Computed values

Be2Ge2As3P [C2]; r2SCAN+rVV10; shear modulus G: 62 GPa; Young's modulus (Y): 148 GPa